With TASK, we obtain for interstitial O near the interface of amorphous HfO2 on monolayer MoS2 (3.7 Å into the amorphous HfO2 from interface 2, bonded to 1 Hf + 1 O at charge +1, bonded to 3 Hf at charge -2) (remark: one site in one model; one charge is only metastable; the glass itself may hold the carrier; the defect moves or rebonds away from this site; its depth differs with its charge; the same calculation in HSE06 missed its lab check) an E$_t$ − E$_V$ (+1/0, ML MoS$_2$) of -0.65 eV.
With HISS, we obtain for an S vacancy with added H near the interface of amorphous SiO2 on monolayer MoS2 (1.5 Å into the monolayer MoS2 from interface 1) (remark: one site in one model; the same calculation in HSE06 missed its lab check) an E$_t$ − E$_V$ (+1/0, ML MoS$_2$) of 0.48 eV and an E$_t$ − E$_V$ (0/-1, ML MoS$_2$) of 1.24 eV.